Simulation summary

At the DFT (r2SCAN) level, the Ba-Sr-In compound Ba₃Sr₄In₄ (Immm, No. 71) shows an elastic tensor component C44 of 2.5 GPa, an elastic tensor component C55 of 10.2 GPa and an elastic tensor component C66 of 13.1 GPa.

According to DFT (r2SCAN), Ba₄Sc₃UO₁₂ (barium scandium uranium oxide) (Im3̄m, No. 229) has a net spin moment with SOC of 0.97 μB per formula unit.

At the hybrid DFT (HSE06) level, Li₂PrCoH₈ (lithium praseodymium cobalt hydride) (P3̄m1, No. 164) (remark: 4f levels left out) shows a theoretical minimum vertical gap between the valence and conduction bands of 2.85 eV.

According to DFT (r2SCAN), V2RuIr5 (Amm2) has a resistivity–mean free path product along the worst axis of 12.6 ×10⁻¹⁶ Ω m².